Computed values

DFT-r2SCAN predicts that Cl-site Te (TeCl) in K2MgCl2I2 in I4/mmm, no. 139 (1 in 10) has a total spin magnetic moment of the cell of 1 μ_B and a largest local magnetic moment (spin contribution) of 0.468 μ_B.

MS1 gives a neutral H interstitial defect (H_i) in Ca3InN3 in P63/m, no. 176 (28-atom cell) a total spin magnetic moment of the cell of 0.938 μ_B and a largest local magnetic moment (spin contribution) of 0.045 μ_B.

DFT-PBEsol predicts that vanadium-site Al (Al_V) in indium vanadate-III (1 in 6) has a total spin magnetic moment of the cell of 2 μ_B and a largest local magnetic moment (spin contribution) of 0.592 μ_B.

DFT-HSE06 gives In-site Mg (MgIn) (site 3 of 4) in In2AlP3 in P3m1, no. 156 (1 in 16) (remark: doubtful) a total spin magnetic moment of the cell of 0.000 μ_B and a largest local magnetic moment (spin contribution) of 0.000 μ_B.

r²SCANh predicts that Nb-site Ge (GeNb) in ferroelectric lithium niobate (1 in 8) has a total spin magnetic moment of the cell of 1 μ_B and a largest local magnetic moment (spin contribution) of 0.249 μ_B.

DFT-PBEsol gives a neutral vacancy on the Y sublattice (VY) in Y2Sc2GaN5 in R-3m, no. 166 (30-atom cell) (remark: doubtful: the moment doesn't fit the electron count, so bands are partly filled on this k-mesh) a total spin magnetic moment of the cell of 1.64 μ_B and a largest local magnetic moment (spin contribution) of 0.237 μ_B.

TASK predicts that N-site Si (SiN) (next to 3 In and 1 Sc) in Sc2In3AlN6 in P31m, no. 157 (1 in 18) has a total spin magnetic moment of the cell of 1 μ_B and a largest local magnetic moment (spin contribution) of 0.188 μ_B.

DFT (LDA) gives Al substituting for Ge in a sheet of GeO (25% Al) a total spin magnetic moment of the cell of 1 μ_B and a largest local magnetic moment (spin contribution) of 0.174 μ_B.

SCAN+rVV10 gives a neutral Cu interstitial defect (Cu_i) in RbCrSe2 in R3m, no. 160 (28-atom cell) a total spin magnetic moment of the cell of 22 μ_B and a largest local magnetic moment (spin contribution) of 3.255 μ_B.

SCAN+rVV10 predicts that a neutral vacancy on the Si sublattice (VSi) (site 2 of 2) in ordered Ge0.5Si0.5O2 in Pmmm, no. 47 (48-atom cell) has a total spin magnetic moment of the cell of 3.927 μ_B and a largest local magnetic moment (spin contribution) of 0.466 μ_B.

MGGAC predicts that Cl-site S (SCl) in Cs2OsO2Cl4 in I4/mmm, no. 139 (25% S) has a total spin magnetic moment of the cell of 0.999 μ_B and a largest local magnetic moment (spin contribution) of 0.423 μ_B.

AK13 predicts that Y substituting for Ba in BaOsF6 in R-3m (1 in 4) has a total spin magnetic moment of the cell of 7 μ_B and a largest local magnetic moment (spin contribution) of 1.683 μ_B.